Calculated properties

* Mn3Pd3Au2 in Pmmm, No. 47: r²SCAN magnetization 0.47 T, Fermi-level spin polarization 19 %